Simulation summary

clean Si(100)-p(2×2) asymmetric-dimer surface after addition of 13.5 F/nm², one impact of a neutral 25 eV Xe atom, normal incidence, aimed 0.1 Å from the highest Si atom, on a line passing 1.30 Å from an F 0.8 Å above the top and 1.50 Å from an F 0.6 Å above the top, slab at 0 K by r²SCAN (remark: not checked against measurements; the slab is thin for this impact; one trajectory, not a mean) -> residual energy change ΔE (relaxed slab and departed species at rest minus unperturbed slab and free projectile) 5.46 eV